Computed values

Compound  Space group  Functional  Result
Ca2RhZn3Ge4  P-4m2  r2SCAN meta-GGA  ρλ figure of merit along the worst transport axis 23.7 ×10⁻¹⁶ Ω m²
Hf6ZrAl  Amm2  r2SCAN meta-GGA  ρλ figure of merit along the worst transport axis 24.5 ×10⁻¹⁶ Ω m²
ScFe3B4  Cmcm  r2SCAN meta-GGA  ρλ figure of merit along the worst transport axis 48.4 ×10⁻¹⁶ Ω m²
SrCaInN  Cmcm  r2SCAN meta-GGA  ρλ figure of merit along the worst transport axis 438 ×10⁻¹⁶ Ω m²
MgTi4Ru5  P4/mmm  r2SCAN meta-GGA  ρλ figure of merit along the worst transport axis 13.2 ×10⁻¹⁶ Ω m²
CaPdAg3  P21/m  r2SCAN meta-GGA  ρλ figure of merit along the worst transport axis 16.1 ×10⁻¹⁶ Ω m²
ZrCo3As2  C2/m  r2SCAN meta-GGA  ρλ figure of merit along the worst transport axis 63.9 ×10⁻¹⁶ Ω m²; transport spin polarization P_t -8 %
TbRhGe2  Immm  r2SCAN meta-GGA  ρλ figure of merit along the worst transport axis 68.8 ×10⁻¹⁶ Ω m²
Ni2CuZn3  P4/mmm  r2SCAN meta-GGA  ρλ figure of merit along the worst transport axis 10.1 ×10⁻¹⁶ Ω m²
Ba2Sr7  P-3m1  r2SCAN meta-GGA  ρλ figure of merit along the worst transport axis 63.1 ×10⁻¹⁶ Ω m²
AlB2-type CaSi2  -  r2SCAN meta-GGA  ρλ figure of merit along the worst transport axis 26.0 ×10⁻¹⁶ Ω m²
NbV4Ni4P4  I4/m  r2SCAN meta-GGA  ρλ figure of merit along the worst transport axis 25.3 ×10⁻¹⁶ Ω m²
YCu3Ga2  Cmmm  r2SCAN meta-GGA  ρλ figure of merit along the worst transport axis 12.4 ×10⁻¹⁶ Ω m²
Y5AsS4  Immm  r2SCAN meta-GGA  ρλ figure of merit along the worst transport axis 15.8 ×10⁻¹⁶ Ω m²
BaMgAgAl2  Imm2  r2SCAN meta-GGA  ρλ figure of merit along the worst transport axis 19.0 ×10⁻¹⁶ Ω m²; transport spin polarization P_t 11 %
Zn3Ga2Sn  C2/m  r2SCAN meta-GGA  ρλ figure of merit along the worst transport axis 13.5 ×10⁻¹⁶ Ω m²
HfAgZn2  Cmcm  r2SCAN meta-GGA  ρλ figure of merit along the worst transport axis 16.5 ×10⁻¹⁶ Ω m²
Zr2Ga2Al  P4/mbm  r2SCAN meta-GGA  ρλ figure of merit along the worst transport axis 42.7 ×10⁻¹⁶ Ω m²
Cu2AuGa2  C2/m  r2SCAN meta-GGA  ρλ figure of merit along the worst transport axis 13.4 ×10⁻¹⁶ Ω m²
SrRh2Ga2B  P4/mmm  r2SCAN meta-GGA  ρλ figure of merit along the worst transport axis 29.0 ×10⁻¹⁶ Ω m²; transport spin polarization P_t 14 %
CuAu3Zn6  P21/m  r2SCAN meta-GGA  ρλ figure of merit along the worst transport axis 12.4 ×10⁻¹⁶ Ω m²
BaLaAuSi3  Fmmm  r2SCAN meta-GGA  ρλ figure of merit along the worst transport axis 42.4 ×10⁻¹⁶ Ω m²
Zr2TiRh4As4  Pm  r2SCAN meta-GGA  ρλ figure of merit along the worst transport axis 45.5 ×10⁻¹⁶ Ω m²
Nb3Mn4Al  P4/mmm  r2SCAN meta-GGA  ρλ figure of merit along the worst transport axis 209 ×10⁻¹⁶ Ω m²